Within PBEsol+D3, MgCu<sub>2</sub>Se<sub>2</sub>(11-20) surface (R-3m) (film 15.7 angstroms in thickness) is found to have an E<sub>vac</sub> − E<sub>CBM</sub> of 4.14 eV. VZnHgGa (Pmmm) was studied in r2SCAN+SOC, where its atomic volume equals 15.6 Å^3/atom.